Calculated properties

Task: estimate the HISS result for Pt substituting for Zr (PtZr) in monoclinic zirconia in P21/c (net spin 1 μB at charge -1 and 0 μB at charge -2, in a metastable form at charge -2) (remark: one charge is never the lowest (negative U); the host also self-traps holes; such values missed their lab check).
Answer: vertical emission energy if radiative (hole capture at charge -2) 3.11 eV and vertical photoionization energy (hole release from charge -1) 5.70 eV

Q: What does r²SCAN give for a Sn–H defect pair (Sn_Hf–H_i) in monoclinic hafnium oxide in P21/c (net spin 1 μB at charge 0 and 0 μB at charge -1, in a metastable form at charge -1) (remark: one charge is never the lowest (negative U); the host also self-traps holes; such energies were too low in their lab check)?
A: The vertical emission energy if radiative (hole capture at charge -1) is 2.23 eV and the vertical photoionization energy (hole release from charge 0) is 4.35 eV.

Task: estimate the r²SCAN result for S on C's site next to interstitial C in 4H-SiC in P63mc (on the hexagonal site of C, net spin 1 μB at charge +1 and 0 μB at charge 0, in a metastable form at charge 0) (remark: such energies were too low in their lab check).
Answer: vertical emission energy if radiative (electron capture at charge +1) 0.86 eV, vertical photoionization energy (electron release from charge 0) 1.87 eV, vertical emission energy if radiative (hole capture at charge 0) 0.74 eV and vertical photoionization energy (hole release from charge +1) 1.75 eV

Q: What does HISS give for a Hf–vacancy defect pair (HfSi–VN) in β-silicon nitride in P63/m (on the N site with 3 Si neighbours at a mean 1.73 Å, net spin 0 μB at charge -1 and 1 μB at charge -2, in a metastable form at charge -2) (remark: such values missed their lab check)?
A: The vertical emission energy if radiative (electron capture at charge -1) is 0.32 eV, the vertical photoionization energy (electron release from charge -2) is 1.70 eV, the vertical emission energy if radiative (hole capture at charge -2) is 4.92 eV and the vertical photoionization energy (hole release from charge -1) is 6.30 eV.

Task: estimate the HISS result for K substituting for Ga (KGa) in β-gallium oxide (on the Ga site with 6 O neighbours at a mean 2.00 Å, net spin 1 μB at charge -1 and 0 μB at charge -2) (remark: one charge is never the lowest (negative U); such values missed their lab check).
Answer: vertical emission energy if radiative (electron capture at charge -1) 1.76 eV and vertical photoionization energy (electron release from charge -2) 4.48 eV

Task: estimate the r²SCAN result for Co substituting for La (CoLa) in hexagonal lanthanum oxide (net spin 6 μB at charge +2 and 5 μB at charge +1) (remark: the same atoms are lower as another defect; the spin is unsure; one charge would lose its carrier to a band; such energies were too low in their lab check).
Answer: vertical emission energy if radiative (electron capture at charge +2) 3.40 eV

Task: estimate the DD-r2SCAN result for Hg substituting for Ti (HgTi) in rutile titanium dioxide (net spin 1 μB at charge -1 and 0 μB at charge -2) (remark: one charge is never the lowest (negative U); depends on the cell's size; such values missed their lab check).
Answer: vertical emission energy if radiative (electron capture at charge -1) 1.74 eV and vertical photoionization energy (electron release from charge -2) 3.46 eV

Task: estimate the DD-r2SCAN result for a vacancy of O next to a vacancy of Zr in HfZrO4 in Pc (on the O site with 1 Hf + 2 Zr neighbours at a mean 2.11 Å, net spin 1 μB at charge +1 and 0 μB at charge 0, in a metastable form at charge +1) (remark: such values missed their lab check).
Answer: vertical emission energy if radiative (electron capture at charge +1) 3.53 eV and vertical photoionization energy (electron release from charge 0) 6.23 eV